{"formula": "BiAsSe2Te", "sg": "R3m", "case": "2D sheet, 2-layer-thick film", "xc": "PBE+D3(BJ)", "remark": "doubtful", "valence band maximum below the vacuum level [eV]": 5.46}
{"formula": "ordered Hf0.5Ti0.5O2(010) surface", "sg": "P2_12_12", "case": "7.6 Å thick film", "xc": "RPBE", "valence band maximum below the vacuum level [eV]": 6.35}
{"formula": "TiSi(010) surface", "sg": "Cmmm", "case": "6.3 Å thick film", "xc": "DFT (PBE)", "near-Fermi-level density of states (DOS, window half-width ≈ 0.2 eV) [states/eV per atom]": 0.772}
{"formula": "Sn3SSe5", "case": "Sb_Se (site 3 of 5) in a sheet, substitution level 1/15", "xc": "DFT (PBEsol)", "unit cell dimension a [Å]": 3.775, "unit cell dimension b [Å]": 19.64, "distance between the outermost atomic planes [Å]": 3.566, "average distance from the impurity site to the 3 nearest atoms [Å]": 2.895, "ΔA_atom/A_atom [%]": -0.170}
{"formula": "WTe2", "case": "In_W in a sheet, 25% In-doped", "xc": "DFT (r2SCAN)", "electron work function [eV]": 4.61}
{"formula": "NiAs-type AlAs", "sg": "P63/mmc", "case": "(11-20) surface, 7.5 Å film", "xc": "DFT (PBEsol)", "average distance from each atom to its closest neighbor [Å]": 2.583, "film thickness t from the outermost nuclear positions [Å]": 6.982, "smallest interatomic separation [Å]": 2.579}
{"formula": "ordered Al0.5Ga0.5As(010) surface", "sg": "Cm", "case": "6.0 Å thick film", "xc": "HSE06@PBE", "computed E_g [eV]": 1.52}
{"formula": "ordered WS0.25Se1.75", "sg": "P3m1", "xc": "rev-vdW-DF2", "unit cell dimension a [Å]": 3.285, "c lattice constant [Å]": 26.02}
{"formula": "LaIr2Si2", "sg": "P4/nmm", "case": "(100) surface, 4.2 Å film", "xc": "DFT (PBEsol)", "average distance from each atom to its closest neighbor [Å]": 2.473, "film thickness t from the outermost nuclear positions [Å]": 2.259, "smallest interatomic separation [Å]": 2.341}
{"formula": "1T-HfS2", "sg": "P-3m1", "case": "2D sheet, 3-layer-thick film", "xc": "PBE+D3(BJ)", "electron affinity [eV]": 5.21}
{"formula": "BiGaO3", "sg": "R3c", "case": "(11-20) surface, 8.3 Å film", "xc": "PBEsol+D3", "remark": "doubtful: it includes the strain energy of another functional's geometry", "E_surf [J/m^2]": 1.46}
{"formula": "BaSrH3NO6", "sg": "P-6", "xc": "PBE+D3(BJ)", "average electron effective mass [m_0]": 3.04}